Computed values

MACE-MPA-0 (machine-learned potential) run on AlRuAs [P4/nmm] finished: volume = 16.3 Å^3/atom